compound  space group  case  theory  remark  relaxation volume ΔV_rel of the 0 charge state [Å^3]  strain derivative of the formation energy in charge state 0 under tensile biaxial strain in the (001) plane [meV/%]  strain derivative of the defect formation energy under uniaxial tension along [100], charge state 0 [meV/%]
monoclinic HfO2  P21/c  substitutional strontium impurity at the hafnium site complexed with a vacant oxygen site, minimum-energy configuration at every charge state  DD-r2SCAN  not checked against measurements  8.2  -162  -39